First-principles data

| compound | space group | system | method | remark | result |
|---|---|---|---|---|---|
| bare α-Al2O3(0001) | - | C atom (bonded to 3 H and C; C-C 1.49 Å) of intact adsorbed acetone, coverage 0.73 per nm² | r²SCAN on r²SCAN+rVV10 geometries | less sure, as electrons probably drifted into a level that the hole pulls down | Bader charge of C (with the core hole, counting its charge) -1.12 e; adsorbate's gain of Bader electrons with the core hole (which overstates the charge transfer) 0.18 |
| clean (110) surface of RuAl | - | C atom (bonded to 3 H and C) of intact adsorbed acetic acid, adsorbed at a surface density of 1.00 × 10¹⁴ per cm² | r²SCAN on r²SCAN+rVV10 geometries | - | Bader charge of C (ground state) 0.01 e; Bader charge of C (with the core hole, counting its charge) -1.11 e; adsorbate's gain of Bader electrons with the core hole (which overstates the charge transfer) 0.54 |
| amorphous SiO2 with 4.1 OH groups/nm² | - | C atom (in C7H11HfN; bonded to 3 H and N; one of 2 alike) of the adsorbed product of the step O-H* + O-Hf(C5H5)(NMe2)2* → (O)2Hf(C5H5)(NMe2)* + HNMe2 (earlier: HfCp(NMe2)3 binds at O-H and loses NMe2 as HNMe2), adsorbed at a surface density of 0.69 × 10¹⁴ per cm² | r²SCAN on r²SCAN+rVV10 geometries | one small patch, and a learned potential made the glass; the surface is metastable, as it has a lower form; the product may have lower forms | Bader charge of C (ground state) 0.31 e; Bader charge of C (with the core hole, counting its charge) -0.78 e; adsorbate's gain of Bader electrons with the core hole (which overstates the charge transfer) 0.12; range of the initial-state C 1s shifts over the like atoms (highest less lowest) 0.24 eV |
| bare Mo(110) | - | C atom (bonded to 3 H and C; one of 3 alike) of intact adsorbed (2,4-dimethylpentadienyl)(ethylcyclopentadienyl)ruthenium, coverage 0.89 per nm² | r²SCAN on r²SCAN+rVV10 geometries | partly dissociated, with a bond stretched by over 18%; the hole is probably overscreened in this small cell; a charge-transfer final state, so the main line may lie higher | Bader charge of C (with the core hole, counting its charge) -1.14 e; adsorbate's gain of Bader electrons with the core hole (which overstates the charge transfer) 0.84 |
| bare (111)-oriented copper surface | - | C atom (bonded to 2 O and C) of intact adsorbed acetic acid, adsorbed at a surface density of 1.14 × 10¹⁴ per cm² | r²SCAN on r²SCAN+rVV10 geometries | - | Bader charge of C (ground state) 1.59 e; Bader charge of C (with the core hole, counting its charge) 0.35 e; adsorbate's gain of Bader electrons with the core hole (which overstates the charge transfer) 0.93 |
| bare (110)-oriented tungsten surface | - | C atom (in C8H24N4Ta; bonded to 3 H and N, and to W of the surface) of reacted Ta(NMe2)5 (split into C8H24N4Ta (on W) and C2H6N (on W)), adsorbed at a surface density of 0.88 × 10¹⁴ per cm² | r²SCAN on r²SCAN+rVV10 geometries | other products may be lower | Bader charge of C (ground state) 0.19 e; Bader charge of C (with the core hole, counting its charge) -0.84 e; adsorbate's gain of Bader electrons with the core hole (which overstates the charge transfer) 0.64 |
| β-Si3N4(0001) surface with 6.0 NH2 and 6.0 NH groups per nm² | - | C atom (in C5HF6O2, which has no bond to the surface; bonded to O and 2 C; one of 2 alike) of reacted hexafluoroacetylacetone (enol) (split into C5HF6O2 (with no bond to the surface) and H (on N)), adsorbed at a surface density of 0.67 × 10¹⁴ per cm² | r²SCAN on r²SCAN+rVV10 geometries | other products may be lower | Bader charge of C (ground state) 0.91 e |
| Ru(0001)-(2×2) with 0.25 ML of O in hcp sites | - | C atom (bonded to 3 H and Si; C-Si 1.87 Å) of intact adsorbed SiMe3(NMe2), adsorbed at a surface density of 0.99 × 10¹⁴ per cm² | r²SCAN on r²SCAN+rVV10 geometries | - | Bader charge of C (ground state) -0.80 e; Bader charge of C (with the core hole, counting its charge) -1.45 e; adsorbate's gain of Bader electrons with the core hole (which overstates the charge transfer) 0.39 |
| Si0.5Ge0.5(100) with all dimers as OH–Si–Ge–H, alternating in orientation along the row | - | C atom (in C5H8O2; bonded to H and 2 C) of reacted acetylacetone (enol) (inserted into a surface Ge-Si bond), adsorbed at a surface density of 0.82 × 10¹⁴ per cm² | r²SCAN on r²SCAN+rVV10 geometries | one random arrangement of the alloy; other products may be lower | Bader charge of C (ground state) -0.04 e; Bader charge of C (with the core hole, counting its charge) -1.24 e; adsorbate's gain of Bader electrons with the core hole (which overstates the charge transfer) 0.26 |
| Ir(111) surface with a 1/4 ML (2×2) oxygen overlayer in fcc hollow sites | - | C atom (bonded to 3 F and C) of intact adsorbed CF3COOH, adsorbed at a surface density of 0.98 × 10¹⁴ per cm² | r²SCAN on r²SCAN+rVV10 geometries | at best metastable, as a reacted form is lower; a bond of the surface opens | Bader charge of C (ground state) 1.91 e; Bader charge of C (with the core hole, counting its charge) 0.94 e; adsorbate's gain of Bader electrons with the core hole (which overstates the charge transfer) 0.49 |
| bare amorphous InGaZnO4 | - | C atom (bonded to H and 2 C; one of 6 alike) of intact adsorbed MgCp2, coverage 0.86 per nm² | r²SCAN on r²SCAN+rVV10 geometries | one small patch, and a learned potential made the glass; partly dissociated, with a bond stretched by over 18%; at best metastable, as a reacted form is lower | Bader charge of C (ground state) -0.18 e; Bader charge of C (with the core hole, counting its charge) -1.25 e; adsorbate's gain of Bader electrons with the core hole (which overstates the charge transfer) 0.19; range of the initial-state C 1s shifts over the like atoms (highest less lowest) 1.06 eV |
| (2×1)-reconstructed Si(100) surface with each dimer atom capped by one Cl | - | C atom (in CF2; bonded to 2 F, and to 2 Si of the surface) of reacted CF2 (inserted into a surface Si-Si bond), adsorbed at a surface density of 0.85 × 10¹⁴ per cm² | r²SCAN on r²SCAN+rVV10 geometries | other products may be lower | Bader charge of C (ground state) -0.05 e; Bader charge of C (with the core hole, counting its charge) -0.28 e; adsorbate's gain of Bader electrons with the core hole (which overstates the charge transfer) 0.52 |
| gaseous pivalic acid (tBuCOOH) | - | C atom (bonded to 4 C), free gas-phase molecule | r²SCAN on r²SCAN+rVV10 geometries | - | Bader charge of C (ground state) 0.10 e; Bader charge of C (with the core hole, counting its charge) -1.02 e |
| bare CoSi2(111), ending in a Si-Co-Si trilayer | - | C atom (in C3H10AlN; bonded to 3 H and N; one of 3 alike) of reacted AlH3(NMe3) (split into C3H11AlN (on Co and Si) and H (on Co)), coverage 0.91 per nm² | r²SCAN on r²SCAN+rVV10 geometries | other products may be lower; the hole is probably overscreened in this small cell | Bader charge of C (with the core hole, counting its charge) -0.81 e; adsorbate's gain of Bader electrons with the core hole (which overstates the charge transfer) 0.45 |
| bare Rh(111) | - | C atom (bonded to 3 F and C; C-F 1.34 to 1.35 Å, C-C 1.52 Å) of intact adsorbed hexafluoroacetylacetone (enol), coverage 1.01 per nm² | r²SCAN on r²SCAN+rVV10 geometries | - | Bader charge of C (ground state) 1.83 e; Bader charge of C (with the core hole, counting its charge) 0.84 e; adsorbate's gain of Bader electrons with the core hole (which overstates the charge transfer) 0.66 |
| bare C54-phase TiSi2(001) | - | C atom (in C2H5; bonded to 2 H and C, and to Si of the surface) of reacted GaEt3 (split into C4H10Ga (on Si and Ti) and C2H5 (on Si and Ti)), adsorbed at a surface density of 0.64 × 10¹⁴ per cm² | r²SCAN on r²SCAN+rVV10 geometries | the thin slab distorts; the surface is metastable, as it has a lower form; other products may be lower | Bader charge of C (ground state) -0.60 e; Bader charge of C (with the core hole, counting its charge) -1.31 e; adsorbate's gain of Bader electrons with the core hole (which overstates the charge transfer) 0.47 |
| hydroxylated monoclinic HfO2 (001) facet with 7.6 μ-OH groups per nm² | - | C atom (in C6H17HfN2O; bonded to 3 H and C; one of 2 alike) of the adsorbed product of the step O-Hf(NEtMe)3* + H2O → O-Hf(NEtMe)2(OH)* + HNEtMe (earlier: Hf(NEtMe)4 binds at O-H and loses NEtMe as HNEtMe), adsorbed at a surface density of 0.95 × 10¹⁴ per cm² | r²SCAN on r²SCAN+rVV10 geometries | the product may have lower forms | Bader charge of C (ground state) -0.03 e; Bader charge of C (with the core hole, counting its charge) -1.12 e; adsorbate's gain of Bader electrons with the core hole (which overstates the charge transfer) 0.10; range of the initial-state C 1s shifts over the like atoms (highest less lowest) 0.22 eV |
| 4H-carborundum | - | substitutional S impurity at the Si site (S_Si), 4H polytype, charge 0, on the Si site with 4 C at 1.88 to 1.89 Å, atom: C with 3 Si at 1.77 to 1.78 Å, 2.5 Å from the defect | r2SCAN meta-GGA | - | Bader charge of C (ground state) -2.58 e; change in the Bader charge of C (from the perfect crystal) 0.15 e |
| bare TiN(100) | - | C atom (bonded to 3 H and C) of intact adsorbed BuSH, coverage 0.86 per nm² | r²SCAN on r²SCAN+rVV10 geometries | - | Bader charge of C (ground state) 0.02 e |
| hydroxylated (111)-oriented MgO slab with 13.1 bridged OH groups per nm² | - | C atom (in C6H18HfN3; bonded to 3 H and N; one of 6 alike) of the adsorbed product of the step O-H* + Hf(NMe2)4 → O-Hf(NMe2)3* + HNMe2, adsorbed at a surface density of 1.09 × 10¹⁴ per cm² | r²SCAN on r²SCAN+rVV10 geometries | the product may have lower forms | Bader charge of C (ground state) 0.38 e; Bader charge of C (with the core hole, counting its charge) -0.75 e; adsorbate's gain of Bader electrons with the core hole (which overstates the charge transfer) 0.13; range of the initial-state C 1s shifts over the like atoms (highest less lowest) 0.44 eV |
| hydroxylated monoclinic ZrO2 (-111) facet with 4.5 μ-OH groups per nm² | - | C atom (in C7H12NOZr; bonded to H, 2 C and Zr; one of 5 alike) of the adsorbed product of the step O-Zr(C5H5)(NMe2)2* + H2O → O-Zr(C5H5)(NMe2)(OH)* + HNMe2 (earlier: ZrCp(NMe2)3 binds at O-H and loses NMe2 as HNMe2), adsorbed at a surface density of 0.75 × 10¹⁴ per cm² | r²SCAN on r²SCAN+rVV10 geometries | the product may have lower forms | Bader charge of C (ground state) -0.20 e; Bader charge of C (with the core hole, counting its charge) -1.28 e; adsorbate's gain of Bader electrons with the core hole (which overstates the charge transfer) 0.20; range of the initial-state C 1s shifts over the like atoms (highest less lowest) 0.11 eV |
| gaseous isopropylamine (iPrNH2) | - | C atom (bonded to H, N and 2 C), free gas-phase molecule | r²SCAN on r²SCAN+rVV10 geometries | - | Bader charge of C (ground state) 0.40 e; Bader charge of C (with the core hole, counting its charge) -0.74 e |
| bare diamond(100), with symmetric dimers (2×1) | - | surface C atom (bonded to 3 C; level with the surface's top heavy atom; one of 16 alike) | r²SCAN on r²SCAN+rVV10 geometries | - | Bader charge of C (ground state) -0.03 e |
| beta-gallium sesquioxide | C2/m, No. 12 | C-H pair (C_O–H_i), charge +1, on the O site with 3 Ga at 1.84 to 1.94 Å, atom: C with 1 O at 1.61 Å and 3 Ga at 1.93 to 1.98 Å, part of the defect | r2SCAN meta-GGA | - | Bader charge of C (ground state) -0.77 e |
| bare NiSi (010) substrate (Pnma axes, b < a, c) | - | C atom (in C8H13Pt; bonded to H, 2 C and Pt; one of 4 alike) of reacted Pt(MeCp)Me3 (split into C8H13Pt (on Si) and CH3 (on Si)), adsorbed at a surface density of 0.89 × 10¹⁴ per cm² | r²SCAN on r²SCAN+rVV10 geometries | the thin slab distorts; the surface is metastable, as it has a lower form; other products may be lower; the hole is probably overscreened in this small cell; a charge-transfer final state, so the main line may lie higher | Bader charge of C (with the core hole, counting its charge) -1.22 e; adsorbate's gain of Bader electrons with the core hole (which overstates the charge transfer) 0.59 |